First-principles data

We ran TASK on interstitial oxygen close to the interface of m-HfO2(001) with amorphous SiO2 (5.2 Å from interface 2 on the a-SiO2 side, q = +1: 1 O + 2 Si neighbours, q = -2: 2 Si neighbours) (remark: one site in one model; shallow levels aren't counted; the defect moves or rebonds away from this site) and found that its lowest-energy charge state with the Fermi level at the valence-band maximum of monoclinic HfO2 is 0.00 e and its thermodynamically stable charge q with E_F at E_C of monoclinic HfO2 is -2 e.